DFT results

DFT-r2SCAN predicts that GdMg2Au (Cmcm) has an enthalpy of formation of -0.5 eV/atom.
DFT-r2SCAN predicts that the (001) face of Cu2GeSeS2 (Cmc21) (remark: may be polar) has a surface energy γ of 0.4 J/m².
DFT-r2SCAN predicts that Hf2Mn3Ni (R-3m) has a D_calc of 10.39 g/cm³, an energy above the convex hull of competing phases of 13 meV per atom, an energy of cohesion of 4.77 eV/atom and an electronic DOS g(EF) of 0.66 per eV per atom.
DFT-r2SCAN predicts that AgCuSe2 (P42/ncm) has a net magnetization of 0.0 μB/atom.
r2SCAN+U predicts that Mg4V2O9 (P-3c1) has a V/N of 10 Å³/atom.
DFT-r2SCAN predicts that NbCo6Al5 (Cmmm) has a site magnetic moment (max.) of 0.91 μB, a saturation magnetization of 0.00 T, a magnitude of the spin polarisation P at the Fermi energy of 0.00 % and an energy of the lowest non-ferromagnetic order relative to the ferromagnetic state of -13 meV per magnetic atom.
DFT-r2SCAN gives Tl3Mo15Se19 (P21/m) a bulk modulus B0 of 41 GPa.
r2SCAN+rVV10 gives the (10-10) face of CsMo3Te3 (P63/m) a surface energy γ of 0.3 J/m².